* clean (110) surface of RuAl, Si atom (bonded to N and 3 C) of intact adsorbed SiMe3(NMe2), coverage = 1.00/nm2: r2SCAN+rVV10 d(Si–N) 1.82 Å, Si-C bond length (min) 1.86 Å, largest bond length d(Si–C) 1.88 Å, height h above the top non-H atom of the adsorbate-free slab 3.5 Å
* adsorbate-free α-Al₂O₃(0001), ordered monolayer of the amine C12H27N (R-NH2 → RNH2*, R = dodecyl), 2.56 molecules per square nanometre, with 1 in the computational cell: BEEF-vdW on rev-vdW-DF2 geometries (remark: not checked against measurements) per-molecule reaction energy ΔEr (from the uncoated surface and gaseous reactant, ΔEr < 0 favorable) -2.34 eV
* defect complex of an oxygen vacancy and an added nitrogen atom near the a-Al₂O₃/a-In₃GaZn₂O₈ heterointerface, a-In₃GaZn₂O₈ side of interface 1, d = 2.6 Å: HSE06 (remark: one site in one model; includes a wider rearrangement of the stack; not checked against measurements) binding energy with respect to atomic N (positive = exothermic binding) at EF = EC of amorphous In₃GaZn₂O₈ 4.26 eV
* hydroxylated HfO₂ (monoclinic) (001), 7.6 bridging OH/nm^2, reaction O-H* + ZrCp(NMe2)3 → O-Zr(C5H5)(NMe2)2* + HNMe2 (first ligand exchange), lateral cell area of 1.06 nm²: r2SCAN+rVV10 (remark: crowded by its periodic images) ZPE shift of the forward reaction barrier, from the adsorbed state -0.10 eV, ZPE correction to the apparent activation barrier, measured from the separated reactants -0.02 eV